First-principles data

When a sheet of WAsBr (+2% equibiaxial in-plane strain) is calculated with BLYP, the energy relative to the unstrained cell is 7.224 meV/atom and the mean in-plane stress, positive in tension is 1.710 N/m.
When a sheet of WTe2 (+1% biaxial strain in its plane) is calculated with GGA-PBEsol, the energy relative to the unstrained cell is 2.206 meV/atom and the mean in-plane stress, positive in tension is 1.088 N/m.
We ran SevenNet-0 (machine-learned potential) on Nb3Te4 (P63/m) (-3% uniaxial strain along [1-100], other dimensions held) and found that its energy relative to the unstrained cell is 6.288 meV/atom and its uniaxial stress, positive in tension is -2.603 GPa.
When In$_2$GaAlSb$_4$ (Pmm2) (under uniaxial strain of +1.5% in the [010] direction) is calculated with GGA-PBEsol, the energy relative to the unstrained cell is 1.307 meV/atom and the uniaxial stress, positive in tension is 0.888 GPa.